[PBE] ScTaO4 (scandium orthotantalate) [I-4m2, No. 119]: formation energy from the elements = -3.2 eV/atom
[r2SCAN+rVV10] Pt3GeSi [Cmcm, No. 63] (remark: doubtful: it includes the strain energy of another functional's geometry): formation energy from the elements = -0.5 eV/atom